Calculated properties

formula	space group	case	method	remark	result	experiment
trigonal zinc germanium dinitride	P3m1, no. 156	-	PBE+D3	-	calculated bandgap 0.00 eV	ZnGeN2 (Pna21): band gap = 3.2 eV
BaCdSn2	Amm2	-	SevenNet-0 (machine-learned potential)	doubtful: it relaxed to a cell whose proportions differ from the given one's by over 8%	mean atomic volume 35.5 Å3/atom	-
rhombohedral Mn2Co4SnSb	R-3m, no. 166	-	r2SCAN	doubtful	D(E) averaged from about 0.2 eV below to about 0.2 eV above EF 0.218 states/eV per atom; spin polarisation near the Fermi level 93.10 %	-
Co7AuIn4	P2/m	-	r2SCAN	-	magnetization M 0.83 μB/atom	-
trigonal Mg3H4O5	P-3m1, no. 164	uniaxially strained by +2% along [1-100]	SevenNet-l3i5+D3(BJ) (machine-learned potential)	-	mean atomic volume 8.4 Å3/atom	-
Ge2BiSb3Te8	C222	-	PET-MAD-S 1.6 (machine-learned potential)	-	mean atomic volume 32.2 Å3/atom	-
trigonal GaInNSb	P3m1, no. 156	pressure: 1.5 GPa	rVV10	-	mean atomic volume 20.5 Å3/atom	-
In3Ga	Cmmm	at 3 GPa	PET-OMat-S (machine-learned potential)	-	mean atomic volume 23.8 Å3/atom	-
monoclinic CuAl7	C2/m, no. 12	-	PBE	-	calculated bandgap 0.00 eV	-
tetragonal ordered Si0.25Ge0.75	P-4m2, no. 115	-2% equibiaxial strain in (001)	Tersoff (force field)	-	strain energy per atom 8.724 meV/atom; ⟨σ∥⟩ (tension positive) -3.245 GPa	-
monoclinic Zr2TiTaSi8	P2, no. 3	-	MACE-MPA-0 (machine-learned potential)	-	mean atomic volume 15.3 Å3/atom	-
hexagonal WSeTe	P-6m2, no. 187	-1.5% equibiaxial strain in (0001)	MACE-MPA-0+D3(BJ) (machine-learned potential)	-	mean atomic volume 21.9 Å3/atom	-
orthorhombic Au2CuInSn4	Pmn2_1, no. 31	pressure: 0.5 GPa	PBE	-	D(E) averaged from about 0.4 eV below to about 0.4 eV above EF 0.412 states/eV per atom	-
wurtzite gallium(III) antimonide	-	+2% equibiaxial strain in (10-10)	PET-OMat-S (machine-learned potential)	-	mean atomic volume 30.9 Å3/atom	-
monoclinic MnVO2S2	Pm, no. 6	pressure: 12 GPa	PBEsol	-	D(E) averaged from about 0.2 eV below to about 0.2 eV above EF 0.584 states/eV per atom; spin polarisation near the Fermi level -42.27 %; max. atomic spin moment ms 2.141 μB	-
tetragonal Zr2Ni	I4/mcm, no. 140	pressure: 4 GPa	PBEsol	-	lowest optical-branch frequency at the BZ center (negative for an imaginary mode) 130.6 1/cm	-
trigonal ordered Ga0.5Al0.5Bi	P3m1, no. 156	+3% equibiaxial strain in (0001)	PBEsol	-	relative change in the (0001) interplanar spacing -1.419 %	-
tetragonal HfZrSi2O8	I-4m2, no. 119	-4.5% equibiaxial strain in (110)	PBEsol	-	harmonic mean of the directional hole effective masses 2.658 m0; ⟨σ∥⟩ (tension positive) -16.34 GPa	-
NaCl-type titanium(II) sulfide	-	-	PBE	-	crystal density 4.331 g cm⁻³; ⟨dNN⟩ 2.484 Å; unit cell dimension a 4.967 Å; shortest Ti–X distance (X any atom) 2.484 Å	TiS (P63/mmc): density = 4.57 g/cm³ (x-ray)
Ba2NbSnO6	I4/m	-	r2SCAN	-	ΔHf -2.76 eV per atom	-
cubic BFN	Fm-3m, no. 225	-	PBEsol	-	ΔHf -2.64 eV per atom	-
BiPb2NbO6	Pmm2	-	PBE	doubtful	harmonic mean of the directional hole effective masses 1.528 m0	-
triclinic ordered Sn0.625Si0.375	P1, no. 1	-2.4% equibiaxial strain in (001)	PBEsol	-	mean atomic volume 24.9 Å3/atom	-
MnFe2Co	Immm	-	MACE-MPA-0 (machine-learned potential)	-	mean atomic volume 11.6 Å3/atom	-